First-principles data

With DFT (r2SCAN), we obtain for Ag₈Ga₂Sn (space group Imm2) a silver 4d occupation number per atom of 9.8, an Ag 4d-band center vs. EF (occupied states) of -5.08 eV, a gallium 4s occupation number per atom of 1.5, a Ga 4s-band center vs. EF (occupied states) of -6.48 eV, a gallium 4p occupation number per atom of 2.6 and a Ga 4p-band center vs. EF (occupied states) of -3.14 eV.

Calculations on Ba3CoSb2O9 (space group P-3m1) with r2SCAN+U yield an antimony 5p occupation number per atom of 1.1, a Sb 5p-band center vs. VBM (occupied states) of -5.11 eV, an oxygen 2p occupation number per atom of 5.2 and an O 2p-band center vs. VBM (occupied states) of -2.46 eV.

With DFT (r2SCAN), we obtain for YCuOTe (space group P4/nmm) an yttrium 4d occupation number per atom of 1.4, an Y 4d-band center vs. VBM (occupied states) of -4.78 eV, a copper 3d occupation number per atom of 9.9, a Cu 3d-band center vs. VBM (occupied states) of -2.52 eV, an oxygen 2p occupation number per atom of 4.9 and an O 2p-band center vs. VBM (occupied states) of -4.66 eV.

Calculations on Fe₃Ni₆Ge (space group P2₁/m) with DFT (r2SCAN) yield an iron 3d occupation number per atom of 6.6, a Fe 3d-band center vs. EF (occupied states) of -3.24 eV, a nickel 3d occupation number per atom of 8.8, a Ni 3d-band center vs. EF (occupied states) of -2.36 eV, a germanium 4s occupation number per atom of 1.5 and a Ge 4s-band center vs. EF (occupied states) of -9.85 eV.

Calculations on Ti₈FeCo₂ (space group C2/m) with DFT (r2SCAN) yield a titanium 3d occupation number per atom of 3.0, a Ti 3d-band center vs. EF (occupied states) of -1.75 eV, an iron 3d occupation number per atom of 7.0, a Fe 3d-band center vs. EF (occupied states) of -1.99 eV, a cobalt 3d occupation number per atom of 7.9 and a Co 3d-band center vs. EF (occupied states) of -2.23 eV.

With DFT (r2SCAN), we obtain for Sr2Ga2S5 (space group Pbca) a gallium 4s occupation number per atom of 1.0, a Ga 4s-band center vs. VBM (occupied states) of -7.41 eV, a gallium 4p occupation number per atom of 1.7, a sulfur 3p occupation number per atom of 5.0 and a S 3p-band center vs. VBM (occupied states) of -1.86 eV.

Calculations on Cd₅TeSe₄ (space group P3m1) with r2SCAN+rVV10 yield a cadmium 4d occupation number per atom of 10, a Cd 4d-band center vs. VBM (occupied states) of -8.52 eV, a tellurium 5s occupation number per atom of 1.9, a Te 5s-band center vs. VBM (occupied states) of -10.94 eV, a tellurium 5p occupation number per atom of 5.1 and a Te 5p-band center vs. VBM (occupied states) of -2.13 eV.

With DFT (r2SCAN), we obtain for Li₃Pt₂P (space group I4₁/amd) a platinum 5d occupation number per atom of 9.1, a Pt 5d-band center vs. EF (occupied states) of -3.44 eV, a phosphorus 3p occupation number per atom of 4.0 and a P 3p-band center vs. EF (occupied states) of -4.30 eV.

Calculations on KMnGa₂(PO₄)₃·2H₂O (space group C2/c) with r2SCAN+U yield an oxygen 2p occupation number per atom of 5.0 and an O 2p-band center vs. VBM (occupied states) of -4.14 eV.

Calculations on C4H7K3O12P2 (space group P-1) with r2SCAN+rVV10 yield a potassium 3p occupation number per atom of 6.0, a K 3p-band center vs. VBM (occupied states) of -10.73 eV, a hydrogen 1s occupation number per atom of 0.5, a H 1s-band center vs. VBM (occupied states) of -5.32 eV, a carbon 2p occupation number per atom of 2.2 and a C 2p-band center vs. VBM (occupied states) of -5.17 eV.

With r2SCAN+rVV10, we obtain for C14H12ClNO3S (space group P-1) a carbon 2p occupation number per atom of 2.8, a C 2p-band center vs. VBM (occupied states) of -4.33 eV, a hydrogen 1s occupation number per atom of 0.7, a H 1s-band center vs. VBM (occupied states) of -5.36 eV, an oxygen 2p occupation number per atom of 4.7 and an O 2p-band center vs. VBM (occupied states) of -3.45 eV.

Calculations on FePd₅ (space group P6̄2m) with DFT (r2SCAN) yield an iron 3d occupation number per atom of 6.3, a Fe 3d-band center vs. EF (occupied states) of -4.03 eV, a palladium 4d occupation number per atom of 9.3 and a Pd 4d-band center vs. EF (occupied states) of -2.75 eV.